{"compound": "ScTiSi", "space_group": "P4/nmm", "method": "PET-OMat-S (machine-learned potential)", "remark": "without LO-TO splitting", "maximum zone-center phonon frequency (no LO-TO splitting) [cm⁻¹]": 313}
{"compound": "Br2S2Zr", "space_group": "No. 2", "system": "two-dimensional structure, 2-layer", "method": "r²SCAN+D3(BJ)-ATM", "energy of cleavage [J/m^2]": 0.19}